Mo(110) with 0.9 O per nm² on its terrace, etch step *MoO + *O → MoO2(g) (the Mo is an adatom, and takes O from the terrace), 1.12 nm² cell / r²SCAN+rVV10 (remark: not checked against measurements) / reaction energy with the product kept adsorbed in its lowest-energy geometry found 0.00 eV
CCHCHCO* dissociation into CHCHC* and CO* on Ru(0001) / optB88-vdW//rev-vdW-DF2 (remark: not checked against measurements) / energy change of the surface reaction, each species adsorbed on its own -0.36 eV
Si(100)-(2×1) slab fully Cl-capped at the dimers, one Cl per dimer atom, etch step (*Si)SiCl3 → *SiCl + SiCl2(g) (SiCl2 leaving; once the site has reacted with 2 HCl), 1.18 nm² cell / ωB97M-V//r²SCAN+rVV10 with a CCSD(T) cluster correction (remark: not checked against measurements; includes the strain of a crowded layer) / ΔE_rxn (to adsorbed products) 0.99 eV
SiO2 (amorphous, Si-CH3 coverage 4.1 nm⁻²), etch step (*O)3Si(CH3) + H2O(g) → (*O)3Si(OH) + CH4(g) (H2O replacing CH3), at the Si that starts bonded to O at 1.62, O at 1.64, O at 1.67 and C at 1.85 Å, whose 1.85 Å bond breaks, 1.45 nm² cell / RPBE//r²SCAN+rVV10 (remark: not checked against measurements; may include the release of crowding strain; one patch of a glass that a learned potential made; one site of one small amorphous model) / E(separated products) − E(separated reactants) -1.17 eV / E(adsorbed products) − E(separated reactants) -1.11 eV / desorption energy of the gas-phase product -0.07 eV
bare tungsten(110), reaction HfCl4 → HfCl3* + Cl* at a full inhibitor layer of hexanethiol (bound by HexSH → C6H13S* + ½ H2; 6.1 per nm²), less one molecule per cell,, 1.48 nm² cell / optB88-vdW//r²SCAN+rVV10 (remark: not checked against measurements; the inhibitors move aside, over an unknown barrier; the reference layer relaxed to a lower form) / ΔE_rxn (separated reactants → adsorbed products) -0.55 eV
SiHCH3* → CH3* + SiH* on TiSi2(021) (C49, Si-term., a < c < b) / RPBE//rev-vdW-DF2 (remark: not checked against measurements) / energy change of the surface reaction, each species adsorbed on its own -0.31 eV
clean TiN(100), reaction [C4H9S]* + MoOCl4 → Cl* + [C4H9S]MoOCl3* at a full inhibitor layer of butanethiol (bound by BuSH → C4H9S* + ½ H2; 5.6 per nm²), less one molecule per cell,, 1.78 nm² cell / optB88-vdW//r²SCAN+rVV10 (remark: not checked against measurements; other bonds change too; the reference layer relaxed to a lower form) / ΔE, separated reactants → separated products 0.56 eV
the reaction Rh(EtCp)* → Rh(cyclo[C(CHCH3)CHCHCHCH])* + H* on Rh(111) precovered with 4.0 N per nm², 1.01 nm² cell / r²SCAN+rVV10//rev-vdW-DF2 (remark: this method puts whole depositions too far uphill; the slab's lower magnetic state isn't used) / energy change of the surface reaction, each species adsorbed on its own 0.29 eV
Cu2O(100) slab with 5.6 bridge-bonded OH per nm² (native Cu oxide model), reaction RuCpEt(CO)2 → C9H9O2Ru* + H* (by C-H scission; RuCpEt(CO)2 = dicarbonyl(cyclopentadienyl)(ethyl)ruthenium), 1.43 nm² cell / rev-vdW-DF2//r²SCAN+rVV10 (remark: not checked against measurements) / reaction energy from the separated reactants to the adsorbed products, with the surface annealed -0.53 eV
fragmentation of surface-bound Mo(NH2)(HF)F2 into surface-bound Mo(NH2)F2 and HF on the (001) face of beta-Mo2N terminated by molybdenum and nitrogen / optB88-vdW//rev-vdW-DF2 (remark: this method puts whole depositions too far uphill) / energy change of the surface reaction, each species adsorbed on its own -0.06 eV
the reaction AlClF* → AlF* + Cl* on Al/Ir-terminated IrAl(110) / r²SCAN+rVV10//rev-vdW-DF2 (remark: this method puts whole depositions too far uphill) / energy change of the surface reaction, each species adsorbed on its own 0.24 eV
glassy Hf2Si2O5N2, reaction Hf-N + NH3 → Hf-NH2 + H-N of one molecule with one Hf-N bond, lowest found in a search over such bonds / rev-vdW-DF2 on r²SCAN+rVV10 geometries (remark: the same calculation in r2SCAN+rVV10 missed its lab check on reaction energies; a learned potential made the glass; the search is unsure in glasses with a metal; the attacked bond doesn't fully break) / ΔE_rxn (vs. free molecule + empty glass, negative = favourable) -1.32 eV